{"compound": "Se1 Sn2 Te1", "system": "ultrathin sheet", "method": "HSE06 hybrid DFT", "fraction of incident light absorbed by the unsupported film at 589 nm [%]": 27.23, "fraction of incident light absorbed by the unsupported film at 193 nm [%]": 8.558}
{"compound": "Pb2 Se1 Te1", "system": "ultrathin sheet", "method": "HSE06 hybrid DFT", "fraction of incident light absorbed by the unsupported film at 589 nm [%]": 19.00, "fraction of incident light absorbed by the unsupported film at 193 nm [%]": 7.141}